r2SCAN gives TiRhSi (titanium rhodium silicide) (Pnma) a √⟨u²⟩ per Cartesian component for Ti at 0 K of 0.044 Å, a √⟨u²⟩ per Cartesian component for Rh at 0 K of 0.033 Å and a √⟨u²⟩ per Cartesian component for Si at 0 K of 0.046 Å.
r²SCAN+rVV10 gives Sr3EuCl8 (I4/mmm) a √⟨u²⟩ per Cartesian component for Sr at 0 K of 0.046 Å, a √⟨u²⟩ per Cartesian component for Eu at 0 K of 0.041 Å and a √⟨u²⟩ per Cartesian component for Cl at 0 K of 0.059 Å.